Calculated properties

TiN in Fm-3m, Ni migration by the vacancy mechanism, on Ti's site, paired with a vacancy of Ti; r²SCAN; Bader charge of Ni in the lowest-energy configuration 1.07 e; m_Ni, lowest-energy state 1.46 μB; ΔV_rel (ground state) -3.7 Å³; minimum Ni-N distance in the ground state 2.12 Å
an extra Ni atom in amorphous La2O3, charge +2, mean over cells; r²SCAN (remark: a learned potential made the glass); QTAIM charge of Ni at the transition state of migration 1.03 e; net spin moment at the migration saddle point 1.3 μB; shortest interatomic distance to Ni at the migration transition state 1.81 Å; network deformation energy of the glass in the activated state of the diffusion hop 3.36 eV
Ta4N5 in I4/m, interstitial Ni; r²SCAN; q_Bader(Ni) 0.43 e; Ni magnetic moment 0 μB; defect relaxation volume 4.5 Å³; d_min(Ni-N) 1.88 Å
NbC (niobium carbide) in #225, Ni(i) migration; r²SCAN; Bader charge of Ni in the lowest-energy configuration 0.10 e; m_Ni, lowest-energy state 0 μB; ΔV_rel (ground state) 14.2 Å³; minimum Ni-C distance in the ground state 1.95 Å; minimum Ni-Nb distance in the ground state 2.27 Å
AuAl2 (purple plague) in #225, Ni diffusing by the vacancy mechanism, replacing aluminum, with an aluminum-site vacancy as its partner; r²SCAN; Bader charge of Ni in the lowest-energy configuration -0.45 e; m_Ni, lowest-energy state 0 μB; ΔV_rel (ground state) -8.7 Å³; minimum Ni-Al distance in the ground state 2.60 Å; minimum Ni-Au distance in the ground state 2.91 Å
ScAl in #221, Ni diffusing by the vacancy mechanism, replacing scandium, with a scandium-site vacancy as its partner; r²SCAN; Bader charge of Ni in the lowest-energy configuration -1.89 e; m_Ni, lowest-energy state 0 μB; ΔV_rel (ground state) -21.9 Å³; minimum Ni-Al distance in the ground state 2.54 Å
bare NiSi (010) substrate (Pnma axes, b < a, c), surface Ni atom (bonded to 5 Si, and to 2 C of the adsorbate; 0.1 Å above the adsorbate-free surface's top heavy atom) beside reacted Pt(MeCp)Me3 (split into C2H6Pt (on Ni and Si), C6H7 (on Ni and Si) and CH3 (on Si)), areal coverage of 0.89 per square nanometer; r2SCAN on r2SCAN+rVV10 geometries (remark: the thin slab distorts; the surface is metastable, as it has a lower form; other products may be lower); Ni Bader charge (ground state) -0.06 e; final-state partial charge on Ni from Bader analysis, including the charge of the core hole 0.21 e
single Ni interstitial in amorphous sp² BN, charge state 0, ground-state site in each structural model, averaged over models; r²SCAN (remark: the glass is a bond-switching model); QTAIM charge of Ni 0.39 e; total magnetisation 0.0 μB
an extra Ni atom in hydrogenated amorphous carbon (a-C:H) with 36% H, charge +2, mean over cells' lowest sites; r²SCAN (remark: the glass is a bond-switching model; charge or spin leaves the guest in some cells; an electronic state is unsure); QTAIM charge of Ni 0.68 e; total magnetisation 0.0 μB
extra Ni atom in fluorosilicate glass (SiOF) with 7% F, charge state -1, ground-state site in each structural model, averaged over models; r²SCAN (remark: the glass is a bond-switching model); QTAIM charge of Ni 0.25 e; total magnetisation 1 μB